compound  space group  functional  result
Cu2SiTe3  Cmc21  SevenNet-0 (machine-learned potential)  lowest optical phonon at the zone centre (negative if imaginary) 24.49 cm⁻¹
pyrochlore Ti2Lu2O7  Fd-3m  PBEsol  lowest optical phonon at the zone centre (negative if imaginary) -27.03 cm⁻¹; mean electronic relative permittivity 6.092; long-wavelength refractive index (mean over directions) 2.468; birefringence (extraordinary less ordinary index) 0.000
Ru2MoZr3  P4/mmm  HSE06  lowest optical phonon at the zone centre (negative if imaginary) 83.57 cm⁻¹
Ag2CdSiTe4  I-42m  PBEsol  lowest optical phonon at the zone centre (negative if imaginary) 27.76 cm⁻¹